DFT results

Within DFT (PBEsol), tetragonal RhMnZr2 (space group P4/mmm) (remark: without LO-TO splitting) is found to have a maximum zone-center phonon frequency (no LO-TO splitting) of 268 cm-1. Within DFT (r2SCAN), the (1 1 0) tetragonal Fe3Ta2La surface (space group P4/mmm) (6.4 Å thin film) is found to have a workfunction of 3.60 eV. CdCoO2 (space group P4/mmm) was studied in AM05, where its mean density of states in a window of roughly ±0.4 eV centred on EF equals 0.901 states/eV per atom, its degree of spin polarisation around EF equals -92.52 % and its highest spin moment of any atom equals 2.542 Bohr magnetons. The (001) surface of NbNiSi (space group Pnma) (7.0 Å film) was studied in SG4 (remark: doubtful: it includes the strain energy of another functional's geometry), where its surface energy γ equals 3.11 J m-2. monoclinic CdCu2GeS3Te (space group Cm) was studied in hybrid DFT (HSE06), where its calculated largest Eg near the Fermi energy equals 1.234 eV and its calculated electronic gap between occupied and empty levels equals 1.234 eV. Within DFT (PBEsol), tetragonal Fe2NdSi2 (space group I4/mmm) is found to have a volume of 14.8 Å3/atom. Within PET-OMAD-S (machine-learned potential), tetragonal AuRb2Br4 (space group P4/mmm) is found to have a VRH shear modulus G of 6.96 GPa, a modulus of elasticity (Hill average) of 17.30 GPa, an elastic modulus C11 of 21.50 GPa, an elastic modulus C12 of 6.81 GPa, an elastic modulus C13 of 6.35 GPa and an elastic modulus C33 of 19.43 GPa. Within DFT (LDA), rhombohedral GaPdO2 (space group R-3m) is found to have a mean density of states in a window of roughly ±0.2 eV centred on EF of 0.131 states/eV per atom. A neutral Ge interstitial (Ge(i)) in tetragonal NbGeAs (space group P4/nmm) (relative to the pure elements, supercell of 24 atoms) was studied in DFT (PBEsol), where its E_form equals 5.42 eV. the (1 0 0) tetragonal VTlCs2Se4 surface (space group I-42m) (12.7 Å thin film) was studied in DFT (PBEsol), where its ionization potential (IP) equals 5.27 eV. monoclinic Ga4Se3S2 (space group C2/m) was studied in DFT (r2SCAN), where its average nearest-neighbor distance around Ga (CN = 6) equals 2.625 Å. the (11-20) rhombohedral Sn8AgAu6 surface (space group R-3) (8.1 Å thin film) was studied in DFT (r2SCAN) (remark: doubtful), where its mean density of states in a window of roughly ±0.2 eV centred on EF equals 0.368 states/eV per atom.